When the Fe12CN2(11-21) surface [P312] is calculated with r²SCAN, the vacuum work function is 4.77 eV.